First-principles data

r²SCAN gives potassium at the Σ5 (310)[001] symmetric tilt grain boundary in fcc gold (one solute atom per 0.54 nm²) (remark: not checked against measurements) a free-surface segregation energy from a substitutional site in bulk Au (negative if bound) (solute at its most stable site on either fracture surface) of -2.70 eV.